According to G0W0+BSE, SrYF5 [P4/mmm] has an exciton binding energy (lowest direct state) of 1.188 eV, an E_X (lowest bright state) of 8.686 eV and a BSE refractive index at 589 nm of 1.610.

According to LDA, TiNbNi2Cd2 [P-3m1] has an average DOS within approximately ±0.2 eV of the Fermi level of 0.543 states/eV per atom.

According to PBEsol, Ta5VCr2 [I4/mmm] (+1.5% biaxial strain in the (110) plane) has a volume of 15.7 Å³ per atom.

At the PBEsol level, HgZnO2 [I41/amd] shows an average DOS within approximately ±0.2 eV of the Fermi level of 0.139 states/eV per atom.

At the SevenNet-l3i5+D3(BJ) (machine-learned potential) level, SbNO2F6 [Cmmm] (remark: doubtful: it relaxed to a cell whose proportions differ from the given one's by over 8%) shows an E_f of -1.69 eV atom⁻¹.

According to PBEsol, Ag3Cd2BiO6 [C2/m] has a volume of 15.5 Å³ per atom.

According to rev-vdW-DF2, GeH3F [P21/c] (remark: doubtful) has a reciprocal of the direction-averaged inverse hole effective mass of 9.249 m₀.

At the HSE06 level, Fe3SnSe2 [P63/mmc] shows a theoretical band gap of 0.00 eV.

At the HSE06 level, Cu5Fe [Cmmm] shows a theoretical band gap of 0.00 eV.

At the LDA level, RhNiZnGa [F-43m] shows an average DOS within approximately ±0.2 eV of the Fermi level of 0.492 states/eV per atom and an avg. Fermi velocity v_F of 4.686 10⁵ m/s.

At the PBEsol level, TiNbSb [I4mm] shows a bulk modulus K of 150 GPa.

At the HSE06 level, MnAu8Cu2 [C2/m] shows a magnetic moment of 0.41 μB per atom.